Calculated properties

| formula | symmetry | theory | remark | ΔE_mix vs. C2/m HfW3O8 and C2/m HfTa3O8 [meV atom⁻¹] |
|---|---|---|---|---|
| HfTaW2O8 | P-1 | PBE | doubtful: it includes the strain energy of another functional's geometry | 1.872 |